At the r2SCAN level, Fe3Se2S in Pmmn shows a formation energy per atom of -0.46 eV/atom.

At the r2SCAN level, LiLa3HfTiO9 in P1 shows a formation energy per atom of -3.57 eV/atom.

At the r2SCAN level, YBO3 in Pm-3m shows a mass density of 5.92 g/cc and an E_coh per atom of 6.24 eV/atom.

According to r2SCAN, Li2BaFeAlAs3 in Pmmn has a B_0 of 53 GPa.

According to r2SCAN+rVV10, Cs2Te in I-42d has a G-modulus of 4 GPa and an E of 11 GPa.

According to r2SCAN+rVV10, CuHg3AlO5 in Pc has a mass density of 9.60 g/cc, a ΔE vs. competing phases of 25 meV atom⁻¹ and an E_coh per atom of 3.64 eV/atom.

According to r2SCAN+U, NbV2O6 in P21 has an average volume per atom of 10.7 Å^3/atom.

According to r2SCAN+rVV10, the (110) surface of Ca5P3 in C2/m has a surface energy γ of 0.95 J m⁻².